{"formula": "amorphous HfO2 with 6.7 OH per nm²", "case": "reaction O-H* + Hf(OiPr)4 → O-Hf(OiPr)3* + iPrOH (Hf(OiPr)4 = tetraisopropoxohafnium) at a full inhibitor layer of aniline (bound by aniline + OH* → C6H6N* + H2O; 4.2 per nm²), 1.19 nm² cell", "xc": "rev-vdW-DF2//r²SCAN+rVV10", "remark": "not checked against measurements; a surface atom is drawn up, over an unknown barrier; one patch of a glass that a learned potential made", "reaction energy from the separated reactants to the adsorbed products [eV]": 0.15, "energy of the separated products relative to the separated reactants [eV]": 0.67}